Calculated properties

PET-OMat-S (machine-learned potential) predicts that Ca6Ir6Al2Ga (Immm, No. 71) has a GH of 39.02 GPa, a modulus of elasticity (Hill average) of 102.4 GPa, a maximum zone-centre vibrational frequency of the computational cell of 363.3 cm⁻¹, an excess enthalpy over a mechanical mixture of Immm Ca2Ir2Ga and Immm Ca2Ir2Al of -0.323 meV per atom, a Voigt-Reuss-Hill Poisson ratio ν_VRH of 0.312 and a longitudinal wave speed cL in a polycrystal of 4.203 km/s.
SevenNet-0 (machine-learned potential) gives PtAg2Hg2Cu3 (Pmmm, No. 47) an enthalpy of formation of 0.09 eV atom⁻¹.
optPBE-vdW gives the (010) surface of IrIn3 (Cmcm) (9.6 Å film) a DOS within ~0.2 eV of EF of 0.511 states/eV per atom.
PBEsol gives ordered PbS0.25Te0.5Se0.25 (I4/mmm, No. 139) an enthalpy of formation of -0.41 eV atom⁻¹.
HSE06 gives aluminum at the germanium position (AlGe) (site 3 of 3) in LiCo6Ge6 (P-31m, No. 162) (site fraction 1/18) a substitution energy E_sub of 0.01 eV.
LDA gives a (110) slab of ZrRhAs (F-43m, No. 216) (8.5 Å thick film) a valence band maximum below the vacuum level of 4.21 eV.
r2SCAN predicts that phosphorus at the carbon position (PC) (site 1 of 4) in ordered Hf0.875Ti0.125C (P4/mmm, No. 123) (site fraction 1/16) has an a of 4.654 Å, a cell length c of 9.289 Å, a ⟨dNN⟩ (dopant site, 6-fold coordination) of 2.444 Å and a lattice volume change on a per-atom basis of 2.803 %.
r2SCAN gives potassium at the cesium position (KCs) in tetragonal CsO2 (I4/mmm, No. 139) (site fraction 1/8) a DOS within ~0.4 eV of EF of 1.458 states/eV per atom.